Computed values

When a complex of an interstitial H atom and N substituting for O (H_i–N_O) in α-quartz silica (charge +1, C1 symmetry, atom: the defect's N, with 1 H and 2 Si as neighbours) is calculated with r2SCAN, the on-site IFC along the stiffest principal axis (rest of the lattice fixed) is 48.9 eV/Å², the on-site IFC (intermediate axis, other atoms fixed) is 34.7 eV/Å² and the self-force constant along the softest principal axis with the rest of the lattice frozen is 9.08 eV/Å².